First-principles data

According to r²SCAN, against HSE06's band edges, the point defect Ge_As in ordered In₀.₂₅Al₀.₇₅As in P4̄3m has a defect's deepest level, from the nearer band edge of 0.47 eV and a Ge's acceptor level above the valence-band top of 0.47 eV.
According to LDA, CaLaAlO₄ in I4mm has a bulk modulus of 180 GPa.
According to r²SCAN, the (112) surface of NbNiSi in Pnma (no spin) has a surface energy of 2.5 J/m².
According to r²SCAN, the (111) surface of KVMoO6 in Pnma (remark: perhaps lowered by a distortion) has a surface energy of 0.4 J/m².
According to r²SCAN, LaAu₃Ge₂ in C2/m has a bulk modulus of 93 GPa.
According to r²SCAN, Cs₂Rh₃S₆ in C2/m has a formation energy of -0.8 eV per atom.
At the r²SCAN level, a (100)-oriented Bi₆O₈S surface in C2/m shows a surface energy of 0.1 J/m².
According to r²SCAN+rVV10, a neutral S vacancy in BiScS2 in C2/c has a change of the net moment by a vacancy of 0.00 μB.
According to r²SCAN+rVV10, a (041)-oriented NbNiTe₅ surface in Cmcm (no spin) has a surface energy of 0.3 J/m².
According to r²SCAN+U, RuW₁₂Mo₁₁O₄₈ in Cmmm has a density of 8.12 g/cm³.
According to r²SCAN+rVV10, against HSE06's band edges, the point defect Nᵢ in Ag₂InGaTe₂Se₂ in C2 has a defect's donor level, below the conduction-band bottom of 0.85 eV and a defect's deepest level, from the nearer band edge of 0.30 eV.
According to r²SCAN, CrGe in P2₁3 has a formation energy of 0.1 eV per atom.
At the r²SCAN, against HSE06's band edges level, the point defect Beᵢ in La₃YO₆ in R3̄ shows a defect's deepest level, from the nearer band edge of 0.97 eV.
According to r²SCAN, Bi7TaSi8O28 in P1 has a net magnetic moment of 0.0 μB per atom.
At the r²SCAN level, Ta5Mo4Mn in P4/mmm shows a net magnetic moment of 0.0 μB per atom.
At the r²SCAN level, Hf₃Mn₈Al in P3m1 shows a net magnetic moment of 0.0 μB per atom.
At the r²SCAN level, CePd₅As in P4/mmm shows a net magnetic moment of 0.0 μB per atom.
At the r²SCAN+rVV10 level, In₄Se₃ in Pnnm shows a density of 5.96 g/cm³, an energy above competing phases of 9 meV/atom and a cohesive energy of 3.22 eV/atom.
At the r²SCAN level, a (001)-oriented Ta₃AlN surface in Cmcm (slab: large) shows an adsorption energy of F by r2SCAN of -2.226 eV.
At the r²SCAN+rVV10 level, ZrIn₃₁Sn₁₆S₁₆ in P2 shows a volume of 30 Å³ per atom.
At the r²SCAN level, a (301)-oriented MnAu₄ surface in I4/m shows a surface energy of 1.1 J/m².
At the r²SCAN+D4 level, orpiment (As₂S₃) shows an exfoliation energy of 16.3 meV/Å², a depth of a free layer's highest filled level below the vacuum's of 6.147 eV, a net moment of a free layer of 0 μB per nm², a computed excess of a free layer's least direct gap over its band gap of 0.17 eV and a computed excess of a free layer's band gap over the crystal's of 0.43 eV.
According to r²SCAN, a (411)-oriented sodalite-type Ca₄Al₆O₁₂S surface in I4̄3m (remark: may be polar) has a surface energy of 1.6 J/m².
At the r²SCAN level, a (201)-oriented Y₃Pt₅Cu₂ surface in P4/mbm shows a work function of 3.6 eV.